Computed values

According to r²SCAN, lanthanum magnesium silicide (LaMgSi2) (space group I4_1/amd, No. 141) has an atomic volume of 22 A^3/atom.

According to r²SCAN, the (001) surface of barium copper oxide (BaCuO2) (space group Cmcm, No. 63) has a surface formation energy of 0.8 J m-2.

According to r²SCAN, the (10-11) surface of silver molybdenum sulfide (AgMo6S8) (space group R-3, No. 148) has a r2SCAN E_ads(CH4, molecular) of -0.25 eV.

At the r²SCAN+rVV10 level, a neutral vacancy on the Cd sublattice in cadmium zinc sulfide (Cd4ZnS5) (space group I-4, No. 82) shows a change in total supercell magnetisation on introducing a vacancy of 0.00 Bohr magnetons.

At the r²SCAN level, the (102) surface of cerium tin oxide (Ce2SnO2) (space group I4/mmm, No. 139) shows a work function of 3.1 eV.

At the a search for hops corrected in HSE06 (with a learned potential, which alone relaxed some or all structures) level, chromium titanium oxide (CrTi2O6) (space group C2/m, No. 12) (remark: here with no correction for the supercell's size) shows a HSE06 migration barrier of interstitial H along the lowest-energy path of 0.652 eV.

At the r²SCAN level, the (010) surface of LaNi4Pt intermetallic (space group Cmmm, No. 65) shows a r2SCAN E_ads(H2O, molecular) of -0.81 eV.

According to r²SCAN+rVV10, Tl5Ag3(P2S6)2 (space group C2/c, No. 15) has a theoretical bandgap energy of 1.9 eV.

At the r²SCAN level, Ca2LaO2(AsO4) (space group Cmc21) (no spin) shows a theoretical smallest direct gap of 3.64 eV.

At the r²SCAN level, Sr4Cu2O7 (space group C2/m) shows a net magnetization of 0.0 Bohr magnetons per atom.

According to r²SCAN+rVV10, Ag2ZnGeTe3S (space group Cm, No. 8) has an atomic volume of 28 A^3/atom.

At the r²SCAN level, orthorhombic CaTa2O6 shows a net magnetization of 0.0 Bohr magnetons per atom.

At the r²SCAN level, LuYO2(O2) (space group Cm, No. 8) shows a ρ of 7.22 g cm⁻³, an energy relative to competing phases of 15 meV per atom and an atomisation energy per atom of 6.48 eV atom⁻¹.

According to r²SCAN, the (110) surface of TiMoIr6 intermetallic (space group Fm-3m, No. 225) has a surface formation energy of 3.3 J m-2.

At the r²SCAN+U level, Ba7SrLa16Cu4Pt4O40 (space group C2/m, No. 12) shows a theoretical bandgap energy of 1.7 eV.

At the an optimally tuned hybrid (PBE-based, with a spin-orbit correction) level, AlSiTe (space group R-3m) shows a theoretical E_g,dir − E_g,fund (OT hybrid functional) of 0.26 eV.